Simulation summary

According to SevenNet-l3i5 (machine-learned potential), orthorhombic VCo₅Ga₆ (space group Immm) (+1% biaxial strain in the (010) plane) has a ΔE vs. the undeformed cell of 0.680 meV atom⁻¹ and an avg. in-plane stress (+ = tension) of 0.925 GPa.